First-principles data

SiCl4 adsorbed on dried amorphous SiO2, with strained, exposed Si and 1.4 free OH per nm², coverage 0.69 per nm², intact by RPBE-D3//r²SCAN+rVV10 (remark: the same calculation in r2SCAN+rVV10 missed its lab check; one small patch, and a learned potential made the glass; the surface is metastable, as it has a lower form; at best metastable, as a reacted form is lower in r2SCAN+rVV10) -> E_slab+ads − E_slab − E_ads,free -0.50 eV